Calculated properties

DyLaRu₆B₄ in P6/mmm, #191 was studied in GGA-PBE, where its magnetization M equals 0.42 μ_B/atom. Within PET-OMat-S (machine-learned potential), PdHfO₃ in R3̄, #148 is found to have a volume of 12.8 A^3/atom.